First-principles data

monoclinic hafnia, (Sr_Hf + Si_Hf) complex, charge -2, C1 symmetry, local vibrational mode: the highest of 3, mainly a stretch of O-Si
functional: DFT-r2SCAN
remark: its lab check passed, but had no case like this
harmonic vibrational frequency shift on substituting ³⁰Si for the defect's ²⁸Si: -5.8 cm-1
Δω_harm (¹⁶O → ¹⁸O at an O site 1.62 Å from the defect Si): -41.6 cm-1

alpha-quartz SiO2 [P3221], C on O's site next to C on Si's site, charge +2, C1 symmetry, local vibrational mode: the highest of 4
functional: DFT-r2SCAN
remark: its lab check passed, but had no case like this
change in harmonic wavenumber when both of the defect's carbon-12 atoms are replaced by carbon-13: -41.8 cm-1

4H-silicon carbide [P6_3mc, hexagonal], (C_i + Mg_Si) complex, 4H polytype, charge -2, Cs symmetry, local vibrational mode: the 3rd highest of 3, in a phonon gap
functional: DFT-r2SCAN
remark: its lab check passed, but had no case like this
harmonic isotope shift ν(¹³C) − ν(¹²C) for substitution of the defect C atom: -3.7 cm-1

silicon (Si), (F_i + Au_Si) complex, charge 0, C1 symmetry, local vibrational mode: the only one found about its light atoms, mainly a stretch of Si-F
functional: DFT-r2SCAN
remark: the ground state's spin is unsure; further local modes may be missing
Δω_harm (²⁸Si→³⁰Si, one Si at 1.61 Å from defect F): -10.2 cm-1

wurtzite GaN [P63mc], vacancy of Ga next to interstitial H, charge -1, C1 but nearly Cs symmetry, local vibrational mode: the highest of 4, mainly a stretch of N-H
functional: DFT-r2SCAN
H→D isotope shift of the defect's harmonic vibrational frequency: -882.8 cm-1
harmonic H/D frequency ratio with the defect's H replaced by D: 1.369
isotopic shift in harmonic frequency on replacing ¹⁴N with ¹⁵N at a site 1.03 Å from the defect's H: -7.2 cm-1

beta-silicon nitride [P6_3/m, hexagonal], (Mg_Si + C_Si) complex, charge -2, C1 symmetry, local vibrational mode: the 3rd highest of 3 found about its light atoms, mostly of atoms other than the defect's C, in a phonon gap
functional: DFT-r2SCAN
remark: its lab check passed, but had no case like this; further local modes may be missing
harmonic isotope shift ν(¹³C) − ν(¹²C) for substitution of the defect C atom: -1.4 cm-1

indium(III) phosphide (InP), (O_P + N_P) complex, charge 0, Cs symmetry, local vibrational mode: the 3rd highest of 6, mainly a stretch of In-N
functional: DFT-r2SCAN
change in harmonic vibrational frequency upon ¹⁸O labeling of the ¹⁶O atom of the defect: -0.2 cm-1
harmonic ¹⁴N → ¹⁵N isotope shift for the defect N atom: -12.5 cm-1

IGZO (InGaZnO4) [P2/m, monoclinic], (O_i + Si_Ga) complex, Ga and Zn ordered in rows, charge +1, C1 but nearly Cs symmetry, local vibrational mode: the 4th highest of 4, mainly a stretch of Si-O
functional: DFT-r2SCAN
remark: its lab check passed, but had no case like this
change in harmonic vibrational frequency upon ¹⁸O labeling of the ¹⁶O atom of the defect: -6.6 cm-1
harmonic vibrational frequency shift on substituting ³⁰Si for the defect's ²⁸Si: -0.7 cm-1

ordered Hf0.5Zr0.5O2 [Pc, monoclinic], (H_i + Y_Hf) complex, polar orthorhombic phase, Hf and Zr in alternate (001) planes, charge 0, C1 symmetry, local vibrational mode: the 2nd highest of 2, a bend or wag of H across its bond to O
functional: DFT-r2SCAN
Δω_harm (¹⁶O → ¹⁸O at an O site 0.97 Å from the defect H): -2.1 cm-1

corundum (aluminum oxide), (Ge_Al + C_O) complex, charge -1, C1 symmetry, local vibrational mode: the highest of 2
functional: DFT-r2SCAN
remark: its lab check passed, but had no case like this
harmonic isotope shift ν(¹³C) − ν(¹²C) for substitution of the defect C atom: -37.1 cm-1

monoclinic zirconium dioxide [P2_1/c, monoclinic], (H_i + Si_Zr) complex, charge +1, C1 symmetry, local vibrational mode: the 4th highest of 6, mainly a stretch of O-Si
functional: DFT-r2SCAN
remark: its lab check passed, but had no case like this
harmonic vibrational frequency shift on substituting ³⁰Si for the defect's ²⁸Si: -5.6 cm-1
Δω_harm (¹⁶O → ¹⁸O at an O site 1.64 Å from the defect Si): -31.1 cm-1